Calculated properties

Sr2Sb2Te(101) surface (I4/mmm), 8.3 Å thin film / SevenNet-l3i5 (machine-learned potential) / surface formation energy 0.19 J/m2